Computed values

trigonal Ti3ZnCN (space group P-3m1, #164), neutral missing carbon atom (V_C), 48-atom supercell by DFT-PBEsol => density of states within about 0.4 eV of the Fermi level 0.524 states/eV per atom
tetragonal Cs2WClBr5 (space group I4mm, #107) by optPBE-vdW => density of states within about 0.4 eV of the Fermi level 0.855 states/eV per atom
monoclinic NaAlAsO4F (space group C2/c, #15) by DFT-HSE06 => calculated widest gap near the Fermi level 5.918 eV, calculated gap between filled and empty levels 5.918 eV
tetragonal cadmium tin telluride CdSn4Te5 (space group I4/m, #87) by MS1 => density of states within about 0.2 eV of the Fermi level 0.122 states/eV per atom
Na2MgSnSe4 (space group I-4), (100) surface, 13.8 Å film by DFT-PBEsol => electron affinity 4.12 eV
ScHf2NiCu2Al3 (space group Amm2), (010) surface, 22.3 Å film by r²SCAN+rVV10 => work function 3.66 eV
CaYO2Cl (space group C2/m), Br substituting for Cl, 1 in 6 by SevenNet-l3i5+D3(BJ) (machine-learned potential) => substitution energy 0.32 eV
orthorhombic Cu3GeO4 (space group Pmn21, #31) by DFT-HSE06 => magnetic moment 0.12 μB/atom